YOF (Pnma, orthorhombic), electrons as charge carriers / r2SCAN+SOC / Seebeck coefficient (1e+18 cm⁻³ doping, 600 K) -580 μV K⁻¹ / Seebeck coefficient (1e+19 cm⁻³ doping, 600 K) -386 μV K⁻¹ / Seebeck coefficient (1e+20 cm⁻³ doping, 600 K) -228 μV K⁻¹ / Seebeck coefficient (1e+21 cm⁻³ doping, 600 K) -155 μV K⁻¹
AuAsSe (Pca21, orthorhombic), electrons as charge carriers / r2SCAN+SOC (remark: The undoped crystal's own electrons and holes change the coefficient by 10 μV/K or more up to 10¹⁸ per cm³ at 600 K and up to 10¹⁹ at 900 K, and the second set's often at heavier doping and lower temperature too. Those values hang on the gap, and on giving electrons and holes the same relaxation time. r2SCAN usually makes a gap too narrow. HSE06 gives these bands a gap of 0.71 eV) / Seebeck coefficient (1e+18 cm⁻³ doping, 600 K) -257 μV K⁻¹ / Seebeck coefficient (1e+19 cm⁻³ doping, 600 K) -313 μV K⁻¹ / Seebeck coefficient (1e+20 cm⁻³ doping, 600 K) -144 μV K⁻¹ / Seebeck coefficient (1e+21 cm⁻³ doping, 600 K) -61 μV K⁻¹